DFT results

With LDA, we obtain for a two-dimensional (2D) nanosheet of BiSbSeTe<sub>2</sub> in Pm, #6 (1 ML) (remark: doubtful) an electron affinity of 4.93 eV.
Calculations on a (0001)-oriented surface of ordered Sn<sub>0.5</sub>Ge<sub>0.5</sub> in R-3m, #166 (7.1 Å film with H-terminated surfaces) with PBEsol yield an electron affinity of 4.46 eV.